Simulation summary

formula	space group	system	method	surface energy [J/m2]
AgMgNiF$_6$	C2/c	(010)-oriented surface, terminated by Mg over 2 F and NiF$_2$	r2SCAN+U	0.7
CaMgGe	Pnma	(100)-oriented surface, terminated by Ca over Mg	r²SCAN	0.9
Ba$_5$Er$_2$Al$_2$ZrO$_{13}$	P6$_3$/mmc	(10-10)-oriented surface, terminated by Al$_2$O (out of Ba$_3$Er$_2$Al$_2$O$_3$) over half a plane of O, Ba$_3$Er$_2$O$_2$ (out of Ba$_3$Er$_2$Al$_2$O$_3$) and 4 O	r²SCAN	1.2
PbNb$_3$S$_6$	P6$_3$/mcm	(10-10)-oriented surface, terminated by NbS$_2$ over PbNbS$_2$	r²SCAN	1.1
CaCo$_2$Ge$_2$	I4/mmm	(101)-oriented surface, terminated by half a plane of Ca over Co	r²SCAN	1.6
Ba$_4$BiO$_6$	R-3c	(11-20)-oriented surface, terminated by half a plane of Ba$_2$Bi$_2$ over 2 O	r²SCAN	0.5
La$_2$CoSi$_3$	P6/mmm	(10-10)-oriented surface, terminated by half a plane of La over 2 Si	r²SCAN	1.5
YPdAl	Pnma	(100)-oriented surface, terminated by Y over Al	r²SCAN	1.5